The (010) surface of Sc₂BiSbO₈ [Cmmm] (6.9 Å thick film) was studied in HISS, where its calculated band gap equals 3.53 eV.

The (100) surface of K₃H₂F [Immm] (5.8 Å thick film) was studied in GGA-PBEsol, where its calculated band gap equals 2.63 eV.

A 2D sheet of WMoS₃Se [Pmn2₁] (N = 3 layers) was studied in HSE06+D3, where its calculated band gap equals 1.40 eV.

BaAgZn₂Pb [Imm2] was studied in r²SCAN, where its calculated band gap equals 0.00 eV.

AlGaSbAs [Cmmm] was studied in sX-LDA, where its calculated band gap equals 0.56 eV.

Within HISS, the (100) surface of LaAuAgGe₂ [I4̄m2] (6.5 Å thick film) is found to have a calculated band gap of 0.00 eV.

Within HSE06, Ti₂NbRh₃ [P4/mmm] is found to have a calculated band gap of 0.00 eV.

The (100) surface of In₅Cl₃I₂ [C2/m] (19.0 Å thick film) was studied in r²SCAN, where its calculated band gap equals 1.84 eV.